DFT results

Task: estimate the r2SCAN+D3(BJ) result for the Bi(Te) defect (site 2 of 3) in Hf2NbS3Te3 (P3m1, #156) (1 out of 12) (remark: doubtful).
Answer: energy of substitution 1.46 eV

Task: estimate the r2SCAN+rVV10 result for the Cu(Si) defect in Hf5Si3 (hafnium silicide) (P6_3/mcm, #193) (1 out of 12) (remark: doubtful: it includes the strain energy of another functional's geometry).
Answer: energy of substitution 1.92 eV